DFT results

Task: estimate the optB86b-vdW result for FeNiPt₂ [P4/mmm] (+0.75% shear strain between [100] and [001]).
Answer: electronic DOS in a window of about ±0.2 eV centered on the Fermi energy 0.905 states/eV per atom, average electron speed at the Fermi level 3.388 10⁵ m/s, DOS spin polarization near EF -54.11 %, maximum local spin moment 3.103 μ_B, strain energy 0.280 meV per atom and shearing stress (τ) 0.885 GPa

Q: What does DFT-LDA give for N₂NbTa [Pmm2] (at 10 GPa)?
A: The electronic DOS in a window of about ±0.2 eV centered on the Fermi energy is 0.080 states/eV per atom.

Q: What does rev-vdW-DF2 give for AlCuTi₂ [Cmmm] (+3.6% uniaxial strain along [100])?
A: The electronic DOS in a window of about ±0.2 eV centered on the Fermi energy is 1.132 states/eV per atom and the average electron speed at the Fermi level is 2.734 10⁵ m/s.

Task: estimate the DFT (PBE) result for Y2TlP3 [P-6m2].
Answer: electronic DOS in a window of about ±0.2 eV centered on the Fermi energy 0.279 states/eV per atom

Task: estimate the WC result for Al₃CoNiRh [P3m1].
Answer: electronic DOS in a window of about ±0.2 eV centered on the Fermi energy 0.629 states/eV per atom, DOS spin polarization near EF -3.29 % and maximum local spin moment 0.340 μ_B

Task: estimate the DFT (PBEsol) result for Sr2FeTaO6 [P4/mmm] (+1.6% uniaxial strain along [100], other dimensions held).
Answer: electronic DOS in a window of about ±0.2 eV centered on the Fermi energy 0.278 states/eV per atom, DOS spin polarization near EF -42.14 %, maximum local spin moment 3.131 μ_B, strain energy 3.100 meV per atom and σ_uniaxial (tensile > 0) 5.122 GPa

Q: What does PBE+D3(BJ) give for CuSe [P4/nmm]?
A: The electronic DOS in a window of about ±0.2 eV centered on the Fermi energy is 0.685 states/eV per atom, the average electron speed at the Fermi level is 4.710 10⁵ m/s and the energy relative to the P63/mmc phase is 25.30 meV per atom.

Q: What does DFT (PBE) give for C₂N₃Nb₄Ta [P6̄m2]?
A: The electronic DOS in a window of about ±0.2 eV centered on the Fermi energy is 0.448 states/eV per atom.

Task: estimate the WC+SOC result for In [P6₃/mmc].
Answer: electronic DOS in a window of about ±0.2 eV centered on the Fermi energy 0.412 states/eV per atom

Task: estimate the DFT (PBE) result for AgIn [P4/mmm].
Answer: electronic DOS in a window of about ±0.2 eV centered on the Fermi energy 0.344 states/eV per atom and average electron speed at the Fermi level 11.93 10⁵ m/s

Task: estimate the DFT (PBE) result for Sc6FeSb2 [P-62m] (-3% biaxial strain in the (0001) plane).
Answer: electronic DOS in a window of about ±0.2 eV centered on the Fermi energy 0.909 states/eV per atom

Task: estimate the DFT (PBE) result for Ta2Nb2CN3 [P-6m2] (-0.8% biaxial strain in the (0001) plane) (remark: doubtful).
Answer: electronic DOS in a window of about ±0.2 eV centered on the Fermi energy 0.400 states/eV per atom and strain energy 2.188 meV per atom

Q: What does RPBE give for Ti2ZnN2 [P4mm]?
A: The electronic DOS in a window of about ±0.2 eV centered on the Fermi energy is 0.528 states/eV per atom.

Q: What does r2SCAN meta-GGA give for Sn2Si2Ge3C [Cm] (+3% biaxial strain in the (100) plane)?
A: The electronic DOS in a window of about ±0.2 eV centered on the Fermi energy is 0.169 states/eV per atom.

Q: What does DFT (PBEsol) give for CrMoSi₂ [P2₁]?
A: The electronic DOS in a window of about ±0.2 eV centered on the Fermi energy is 0.889 states/eV per atom.

Q: What does DFT-LDA give for GeMoSi [I4mm] (-0.75% uniaxial strain along [001])?
A: The electronic DOS in a window of about ±0.2 eV centered on the Fermi energy is 0.109 states/eV per atom.

Task: estimate the DFT (PBEsol) result for HfSi₂V [Pmmm].
Answer: electronic DOS in a window of about ±0.2 eV centered on the Fermi energy 0.704 states/eV per atom

Q: What does r2SCAN+rVV10 give for Fe2P-type GePd₂ (+4.5% biaxial strain in the (10-10) plane)?
A: The electronic DOS in a window of about ±0.2 eV centered on the Fermi energy is 0.234 states/eV per atom.

Q: What does DFT (PBEsol) give for AgCu₂Sn [P6̄m2] (+1.6% biaxial strain in the (0001) plane)?
A: The electronic DOS in a window of about ±0.2 eV centered on the Fermi energy is 0.409 states/eV per atom, the average electron speed at the Fermi level is 9.398 10⁵ m/s, the strain energy is 4.282 meV per atom and the direction-averaged in-plane stress σip (positive for tension) is 2.260 GPa.

In experiments on W (Im-3m), the shear modulus is 152 GPa (bcc), the Young's modulus is 400 GPa (bcc), the C11 is 501 GPa (bcc, single crystal, 298 K) and the C12 is 205.8 GPa (single crystal, 293 K, ultrasonic).
Q: What does r2SCAN meta-GGA give for W [Im-3m]?
A: The electronic DOS in a window of about ±0.2 eV centered on the Fermi energy is 0.392 states/eV per atom, the average electron speed at the Fermi level is 8.519 10⁵ m/s, the GH is 160.4 GPa, the modulus of elasticity (Hill average) is 412.4 GPa, the elastic stiffness coefficient c11 is 552.0 GPa and the elastic stiffness coefficient c12 is 204.4 GPa.

Q: What does rSCAN give for Ge₃Sn [P4̄m2]?
A: The electronic DOS in a window of about ±0.2 eV centered on the Fermi energy is 0.030 states/eV per atom.

Task: estimate the DFT-LDA result for Co₃RuSi₄ [R3].
Answer: electronic DOS in a window of about ±0.2 eV centered on the Fermi energy 0.699 states/eV per atom, DOS spin polarization near EF -15.77 % and maximum local spin moment 0.133 μ_B

Task: estimate the PBE+D3(BJ) result for SeTeTi [P3̄m1].
Answer: electronic DOS in a window of about ±0.2 eV centered on the Fermi energy 0.474 states/eV per atom

Task: estimate the r2SCAN meta-GGA result for CdHgTe₂ [P4/mmm] (+1.5% uniaxial strain along [001], other dimensions held).
Answer: electronic DOS in a window of about ±0.2 eV centered on the Fermi energy 0.425 states/eV per atom

Q: What does DFT (PBEsol) give for Nb3Mo4 [C2/m]?
A: The electronic DOS in a window of about ±0.2 eV centered on the Fermi energy is 0.536 states/eV per atom.

Q: What does r2SCAN meta-GGA give for IrMoSi₄Ti₂ [Pm] (-4.5% biaxial strain in the (001) plane, other dimensions held) (remark: doubtful: the average over energy may be far from the value at the Fermi level itself, and can even change the other way)?
A: The electronic DOS in a window of about ±0.2 eV centered on the Fermi energy is 0.389 states/eV per atom.

Q: What does rSCAN give for Co₂FeMnNi₄ [Pmm2] (+1% uniaxial strain along [001])?
A: The electronic DOS in a window of about ±0.2 eV centered on the Fermi energy is 0.662 states/eV per atom, the DOS spin polarization near EF is -53.74 % and the maximum local spin moment is 3.383 μ_B.

Task: estimate the DFT (PBEsol) result for L12-ordered NiPt₃.
Answer: electronic DOS in a window of about ±0.2 eV centered on the Fermi energy 1.586 states/eV per atom, DOS spin polarization near EF -43.71 % and maximum local spin moment 0.710 μ_B

Q: What does DFT-LDA give for FeMnCdPb [P4mm]?
A: The electronic DOS in a window of about ±0.2 eV centered on the Fermi energy is 0.958 states/eV per atom, the average electron speed at the Fermi level is 2.560 10⁵ m/s, the DOS spin polarization near EF is -59.35 % and the maximum local spin moment is 3.279 μ_B.

Q: What does PBEsol+D3(BJ) give for PPbSr [P6̄m2] (at 6 GPa)?
A: The electronic DOS in a window of about ±0.2 eV centered on the Fermi energy is 0.389 states/eV per atom and the average electron speed at the Fermi level is 6.262 10⁵ m/s.

Q: What does DFT (PBEsol) give for a freestanding sheet of HfSe₄Ti (remark: doubtful)?
A: The electronic DOS in a window of about ±0.2 eV centered on the Fermi energy is 0.180 states/eV per atom.

Q: What does r2SCAN+rVV10 give for Ir₃LaPb₂ [P6/mmm]?
A: The electronic DOS in a window of about ±0.2 eV centered on the Fermi energy is 0.500 states/eV per atom.